Computed values

GGA-PBEsol predicts that Pb3SSe2 (space group P21/m) has a formation energy of -0.54 eV/atom.